1. monoclinic Ni$_{3}$PdSi$_{4}$ (P2$_{1}$/m), dilute Ru dopant: r2SCAN (remark: it replaces Pd) solution energy at the solubility limit 0.07 eV, volume change ΔV -1.8 Å³ per solute atom
2. MoTe$_{1.933}$O$_{0.067}$ (P6$_{3}$/mmc), substitutionally disordered alloy: r²SCAN+rVV10 mean nearest-neighbour Mo–Te distance 2.72 Å, mean nearest-neighbour Mo–O distance 2.06 Å
3. NiMn$_{0.75}$Rh$_{0.25}$F$_{6}$ (R$\bar{3}$), substitutionally disordered alloy: r²SCAN+U mean atomic volume 12 Å3/atom
4. SrCuScSe3 (P21/m), Pr on Sr's site, in the growth that favours it most: r²SCAN with HSE06 band edges defect formation energy E^f for a mid-gap Fermi level 0.38 eV